crystal  system  method  remark  length of the shortest tin–nitrogen bond [Å]  max. Sn-N bond distance [Å]  interatomic distance between bonded Sn and O atoms [Å]  minimum Sn–O bond distance to the substrate [Å]  maximum bond length r_max(Sn–O_surf) [Å]  height above the topmost non-hydrogen atom of the adsorbate-free surface [Å]
hydroxylated monoclinic HfO2(-111) surface (2.3 terminal OH/nm², 2.3 bridging OH/nm²)  Sn atom (in C4H13N2OSn; bonded to 2 N and O, and to 2 O of the surface) of the adsorbed product of the step O-Sn(NMe2)3* + H2O → O-Sn(NMe2)2(OH)* + HNMe2 (earlier: Sn(NMe2)4 binds at O-H and loses NMe2 as HNMe2), adsorbed at a surface density of 0.76 × 10¹⁴ per cm²  r²SCAN+rVV10  the product may have lower forms  2.04  2.12  2.07  1.96  2.17  0.8